Simulation summary

- Cl segregant at the coincidence interface between Cu(111) and β-Si<sub>3</sub>N<sub>4</sub>(0001), 1 solute per 0.50 nm², 9:1 surface unit cell match, twist angle 0°, Si<sub>3</sub>N<sub>4</sub> strain -0.3% and -0.3%: RPBE (remark: the same calculation in r2SCAN missed its lab check; an idealized interface, with no sites tried inside the Si3N4; the conductor would break within itself first; the fracture surfaces are metastable) Rice-Wang change in cleavage work per impurity atom (negative when embrittling), impurity left on the Cu side of the cleaved interface -2.19 eV
- the reaction 3/2 Zn(C2H5)2(g) + 1/2 [RhCl3]2(g) → Rh(s) + 3/2 ZnCl2(g) + 3/2 C2H4(g) + 3/2 C2H6(g): r2SCAN+rVV10//rev-vdW-DF2 (remark: this method missed its lab check, putting depositions too far uphill) ZPE-uncorrected reaction energy (electronic energies only) -3.92 eV, Gibbs free energy of reaction at 200 °C and 1 bar partial pressure of each gas -5.42 eV, Gibbs free energy of reaction at 300 °C and 1 bar partial pressure of each gas -5.71 eV, Gibbs free energy of reaction at 400 °C and 1 bar partial pressure of each gas -5.99 eV
- bare Ru(0001), reaction MoCl5 → MoCl4* + Cl* at a full inhibitor layer of pyridine (bound by pyridine → pyridine*; 2.5 per nm²), 1.57 nm² cell, gas at 10 Pa: transition-state theory on r2SCAN+rVV10 (remark: not checked against measurements; includes a rearrangement of the surface; the inhibitors move aside, over an unknown barrier; with estimated vibrations) log10 of the net turnover frequency in s⁻¹ at 250 °C, neglecting competing reactions 4.1, log10 of the net turnover frequency in s⁻¹ at 400 °C, neglecting competing reactions 4.1, log10 of the net turnover frequency in s⁻¹ at 550 °C, neglecting competing reactions 4.0
- the gas-phase abstraction NbBr5 + CH3 → NbBr4 + CH3Br: PBE0-D3(BJ)//ωB97X-D3(BJ) (remark: the same calculation in ωB97M-V missed its lab check on activation energies) Δ‡H at 298 K (doublet PES, referenced to separated reactants) -2.3 kJ/mol
- the gas-phase abstraction IrCl3 + CH3 → IrCl2 + CH3Cl: transition-state theory with Eckart tunneling on PBE0-D3(BJ)//ωB97X-D3(BJ) (remark: not checked against measurements; overstated, as the saddle lies below the reactants; strong spin-orbit coupling is left out) log10 of the high-pressure-limit rate constant (cm³ molecule⁻¹ s⁻¹) at 100 °C -13.8, log10 of the high-pressure-limit rate constant (cm³ molecule⁻¹ s⁻¹) at 200 °C -13.8, log10 of the high-pressure-limit rate constant (cm³ molecule⁻¹ s⁻¹) at 300 °C -13.7, log10 of the high-pressure-limit rate constant (cm³ molecule⁻¹ s⁻¹) at 400 °C -13.7
- Lu⁺ + Cl⁻ ion-pair channel in gas-phase electron–LuCl collisions: ωB97M-V//ωB97X-D3(BJ) (remark: not checked against measurements) thermochemical onset at 0 K 7.33 eV
- aqueous cleavage of the Zr-O bond of Zr(OH)3-OSi(OH)3 (a cluster model of a silicate of Zr) by water, hydrolysis pathway, in pure water, 3 extra water molecules treated explicitly: PBE0-D3(BJ)/SMD//B3LYP-D4 (remark: this method missed its lab check; the change with temperature is unreliable; the metal has fewer neighbors than in many solids, so may react far more easily than its film; the metal may hold too few waters; ωB97M-V's barriers on metals are below measured ones; forms with a further bridge, which can be much lower, were left out) base-10 logarithm of the per-bond Eyring rate (s⁻¹) in neat water at 80 °C 6.2, base-10 logarithm of the per-bond Eyring rate (s⁻¹) in neat water at 160 °C 7.2
- the gas-phase reaction W(CO)5(PH3) → W(CO)5 + PH3: PBE0-D3(BJ) W-P internuclear distance to the outgoing ligand in the undissociated reactant 2.474 angstrom, total Wiberg-Mayer bond index to the leaving ligand 0.51, relaxed force constant of the dissociating bond 144 N/m, q<sub>Bader</sub>(leaving ligand) in the reactant 0.07 e, D<sub>e</sub> (frozen fragment geometries) 188 kJ/mol
- 3C-Ag: RPBE (remark: not checked against measurements) electron-phonon interaction constant lambda 0.160, λ<sub>tr</sub> 0.144, logarithmic mean phonon energy, ω<sub>log</sub> 11.1 meV [observed: electron–phonon coupling constant = 0.1 (point-contact (transport-like) lambda, free-electron model, point-contact spectroscopy)]
- clean (110) facet of Mo, reaction MoO2Br2 → MoO2Br* + Br* at a full inhibitor layer of acetic acid (bound by AcOH → C2H3O* + O* + ½ H2; 3.9 per nm²), less one molecule per cell,, 1.54 nm² supercell: rev-vdW-DF2//r2SCAN+rVV10 (remark: not checked against measurements) adsorbed-product state energy with respect to the isolated reactants -2.92 eV
- (0001) surface of β-Si<sub>3</sub>N<sub>4</sub> bearing 6.0 NH<sub>2</sub> and 6.0 NH per square nanometer, band of the Si-N stretch of NH bonded to Hf and Si (mixed with the motion of the slab's own bonds; one mode per cell) at the reacting site after the step N-H* + Hf(MeCp)2Me(OMe) → N-Hf(MeCp)2(OMe)* + CH4, cell area 1.5 nm²: GGA-PBEsol (remark: not checked against measurements; the product may have lower forms; rough, from few k-points) IR intensity per cell summed over both in-plane directions 120 km/mol
- reaction RhO(OH)<sub>2</sub>(g) + e⁻ → RhO(OH)(g) + OH⁺(g) + 2e⁻: B2GP-PLYP-D3(BJ)//ωB97X-D3(BJ) (remark: not checked against measurements) thermochemical onset at 0 K 16.05 eV